Calculated properties

With r²SCAN with HSE06 band edges, we obtain for the lutetium self-interstitial (Lu$_{i}$) in orthorhombic lutetium molybdate (defect formation energy minimized over growth conditions) an energy of defect formation with the Fermi level at the gap centre of 0.71 eV.

With r²SCAN with HSE06 band edges, we obtain for Be vacancy in BeP2 in C2/c (site 8f at 0.08 0.19 0.08, in the growth that favours it most) (remark: further charges may be stable) an energy of defect formation with the Fermi level at the gap centre of 1.85 eV.

With r²SCAN with HSE06 band edges, we obtain for the sulfur self-interstitial (S$_{i}$) in Y$_{2}$OS$_{2}$ in P2$_{1}$/c (defect formation energy minimized over growth conditions) (remark: further charges may be stable) an energy of defect formation with the Fermi level at the gap centre of 1.45 eV.

Calculations on W on Mo's site in MoTe2 in P-6m2 (site 2h at 1/3 2/3 0.32, in the growth that favours it most) with r²SCAN+rVV10 with HSE06 band edges (remark: further charges may be stable) yield an energy of defect formation with the Fermi level at the gap centre of 0.14 eV.

With r²SCAN with HSE06 band edges, we obtain for the oxygen self-interstitial (O$_{i}$) in Y$_{3}$AlO$_{6}$ in Cmc2$_{1}$ (defect formation energy minimized over growth conditions) an energy of defect formation with the Fermi level at the gap centre of 1.45 eV.

Calculations on Sn on Bi's site in Bi2Te3 in C2/m (site 4i at 0.23 0 0.69, in the growth that favours it most) with r²SCAN+rVV10 with HSE06 band edges yield an energy of defect formation with the Fermi level at the gap centre of 1.11 eV.

With r²SCAN with HSE06 band edges, we obtain for a vanadium atom occupying an aluminum lattice site in aluminium arsenide (defect formation energy minimized over growth conditions) an energy of defect formation with the Fermi level at the gap centre of 1.25 eV.

With r²SCAN with HSE06 band edges, we obtain for a gallium antisite on the copper site (Ga$_{Cu}$) in Cu$_{2}$GaAlSe$_{4}$ in I$\bar{4}$2m (defect formation energy minimized over growth conditions) (remark: further charges may be stable) an energy of defect formation with the Fermi level at the gap centre of 1.18 eV.